Computed values

Compound, Symmetry, System, Theory, Remark, Result
CuNbPt, -, "slab cut parallel to the (11-20) plane, thickness of about 9 Å, with substitution of the outermost Cu by Li", r²SCAN, -, work function 4.3 eV
B4InSb5, "Cm, No. 8", "neutral indium-on-antimony antisite (InSb) (next to 3 B), 30-atom supercell, elemental reference states", SevenNet-0 (machine-learned potential), -, formation energy 0.7 eV
(100)-oriented AlAu surface, "Pnma, No. 62", slab thickness = 9.3 Å, GGA-PBEsol, doubtful, density of states within about 0.2 eV of the Fermi level 0.443 states/eV per atom
(110)-oriented Mn2SiW surface, "Fm-3m, No. 225", slab thickness = 4.1 Å, HSE, doubtful: it includes the strain energy of another functional's geometry, surface energy 1.8 J/m²
Si6Sr, "Cmcm, No. 63", -, r2SCAN+rVV10, -, density of states within about 0.4 eV of the Fermi level 0.270 states/eV per atom
IrLaO5, "C2/c, No. 15", -, HSE, -, density of states within about 0.4 eV of the Fermi level 0.017 states/eV per atom; largest spin moment on one atom 0.763 μB
SiTaTe, "P4/nmm, No. 129", "2D form, layer number N = 1", r2SCAN+D3(BJ), -, cleavage energy 0.5 J/m²
NbW2Mo8, C2/m, "(100) surface, 11.2 Å film", r²SCAN, -, mean distance to the nearest neighbour 2.584 Å; distance between the film's outermost nuclei 10.31 Å; shortest distance between two atoms 2.416 Å
Al3CoSc3Sn2, "P31m, No. 157", "neutral tin-on-scandium antisite (SnSc), 27-atom supercell, elemental reference states", PET-OMat-S (machine-learned potential), -, formation energy 2.2 eV
(100)-oriented MoO4Ta surface, "I41md, No. 109", slab thickness = 6.9 Å, HISS, -, calculated band gap 0.6 eV
RbCuC2, P42/mmc, -, HSE, -, calculated widest gap near the Fermi level 3.129 eV; calculated gap between filled and empty levels 3.129 eV
chalcopyrite P2SnZn, "I-42d, No. 122", "rhodium on the zinc site (RhZn), 1-in-10 replacement", HSE, -, substitution energy 1.4 eV
Br3InK, "P-3, No. 147", "silicon on the indium site (SiIn) (site 2 of 2), 1-in-8 replacement", GGA-PBEsol, "doubtful: the moment doesn't fit the electron count, so bands are partly filled on this k-mesh", calculated widest gap near the Fermi level 1.626 eV; calculated gap between filled and empty levels 0.000 eV
(110)-oriented CoCuInSc surface, "F-43m, No. 216", slab thickness = 8.8 Å, HSE, -, net magnetic moment 0.4 μB per atom
PdSnU, "P63/mmc, No. 194", "neutral missing uranium atom (VU), 36-atom supercell, elemental reference states", GGA-PBEsol, -, formation energy 1.1 eV
Co7Ge6Hf4, "Im-3m, No. 229", -, HSE, -, density of states within about 0.4 eV of the Fermi level 0.418 states/eV per atom